Q: What does r²SCAN give for Si<sub>3</sub>N<sub>4</sub> (silicon nitride) (space group P-6)?
A: The formation energy is -1.24 eV atom⁻¹.
Experiment gives Si3N4 (phase not stated) a formation enthalpy of -787.8 kJ/mol (298.15 K).

Q: What does r2SCAN+rVV10 give for BiGe2O6 (space group P-31m)?
A: The formation energy is -1.63 eV atom⁻¹.

Task: estimate the r2SCAN+D3 result for Lu3BS6 (space group Cmc21).
Answer: formation energy -1.83 eV atom⁻¹

Q: What does r²SCAN give for LuRe3B2 (space group P6/mmm)?
A: The formation energy is -0.23 eV atom⁻¹.